Calculated properties

Within r²SCAN+U, NiAg2TeO6 (R3) is found to have a density ρ of 6.72 g cm⁻³.

Within r2SCAN meta-GGA, Ni6Sm3Sb5 (P-6) is found to have a density ρ of 8.38 g cm⁻³, an energy relative to competing phases of 38 meV per atom and a Fermi-level density of states of 0.57 per eV per atom.